| crystal | space group | system | functional | remark | result |
|---|---|---|---|---|---|
| trigonal TiP₂O₆F₂ | P3̄m1 | - | r2SCAN+D3(BJ) | - | volume 12.4 Å³/atom |
| rhombohedral Mo₂Zr₃C₂N₃ | R3m | at 5 GPa | r²SCAN | - | volume 11.5 Å³/atom |
| orthorhombic intermetallic Mo₂Ru₃IrCo₂ | Pmm2 | - | PBEsol | - | density of states within about 0.2 eV of the Fermi level 0.787 states/eV per atom |
| hexagonal SnTa₄C₂As | P6̄m2 | +2.4% biaxial strain in the (0001) plane | r²SCAN | - | lattice constant a 3.379 Å; lattice constant c 12.41 Å; density 12.74 g/cm³; mean distance to the nearest neighbour 2.372 Å; shortest distance from As to its first shell of neighbours 2.664 Å; longest distance from As to its first shell of neighbours 2.664 Å |
| Pd5Ag2Te | I4mm | - | HSE06 | - | elastic constant C33 183.1 GPa; elastic constant C44 4.06 GPa; Poisson's ratio (Hill average) 0.450 |
| triclinic C₁₁H₂₄Cl₆Ga₂Te₂ | P1̄ | - | r2SCAN+D4 | - | volume 13.1 Å³/atom |
| orthorhombic LuInS₃ (lutetium indium sulfide) | Cmc2₁ | - | r2SCAN+D3(BJ) | - | volume 24.8 Å³/atom |
| rhombohedral Sc₂InSe (scandium indium selenide) | R3̄m | - | PBEsol | - | bulk modulus 76 GPa |
| tetragonal intermetallic TaCo₅Al₄ | P4/mmm | at 12 GPa | r²SCAN | - | density of states within about 0.2 eV of the Fermi level 0.315 states/eV per atom |
| tetragonal TlBa₂SbO₆ | P4/mmm | P4/mmm order with 67% unlike pairs | r²SCAN | - | density of states within about 0.4 eV of the Fermi level 0.068 states/eV per atom; energy relative to the Fm-3m order 13.82 meV/atom |
| tetragonal Cu₂NdGeP | I4mm | - | PBEsol+U+SOC | - | net magnetic moment 0.64 μB/atom |
| trigonal K₆OSe₂ | P3̄m1 | +4.5% shear strain between [1-100] and [0001] | TASK | - | computed band gap 4.33 eV |
| bcc niobium | - | - | HSE06 | - | density of states within about 0.2 eV of the Fermi level 1.255 states/eV per atom; mean Fermi velocity 6.682 10⁵ m/s |
| orthorhombic intermetallic NbSn₂ | Fddd | - | r²SCAN | - | formation energy -0.12 eV/atom |
| orthorhombic intermetallic DyIrAl₂ | Cmcm | - | MACE-MPA-0 (machine-learned potential) | not the ground state | lowest optical phonon at the zone centre (negative if imaginary) 72.35 cm⁻¹ |
| tetragonal intermetallic Ir₃RuCu₂ | P4mm | - | PBEsol | - | volume 13.1 Å³/atom |
| rhombohedral intermetallic EuCa₆ | R3̄ | +1.2% biaxial strain in the (0001) plane | PBEsol | - | spin polarisation near the Fermi level 11.01 %; largest spin moment on one atom 7.133 μB; energy relative to the unstrained cell 1.720 meV/atom; mean in-plane stress, positive in tension 0.499 GPa |
| Cd3CaO4 | Cmmm | - | PBEsol | - | formation energy -1.59 eV/atom |
| monoclinic ordered As₂Te₁.₅S₁.₅ | Cm | +2.4% biaxial strain in the (001) plane | HSE06+D3 | - | computed smallest direct gap 1.289 eV; hole mass (harmonic mean over directions) 0.803 m_e; energy relative to the unstrained cell 5.460 meV/atom; mean in-plane stress, positive in tension 1.345 GPa |
| Ti4Ir2Co4NiPtAl4 | I-42m | +1% uniaxial strain along [001] | r²SCAN | - | net magnetic moment 0.37 μB/atom |
| monoclinic La₄Bi₃Te (lanthanum bismuth telluride) | P2/c | +1% biaxial strain in the (100) plane, other dimensions held | r²SCAN | - | mean distance to the nearest neighbour 3.315 Å; shortest distance from Bi to its first shell of neighbours 3.302 Å; longest distance from Bi to its first shell of neighbours 3.342 Å |
| tetragonal AuSrTeF | P4/nmm | - | HSE06 | - | mean electron effective mass 0.23 m_e |
| rhombohedral CrSbF₆ | R3̄ | on the lattice of MoSbF6 | evGW0@r2SCAN | - | computed band gap 5.98 eV |
| orthorhombic intermetallic Ta₃W₂Co | Cmmm | - | r²SCAN | doubtful: it includes the strain energy of another functional's geometry | formation energy -0.08 eV/atom |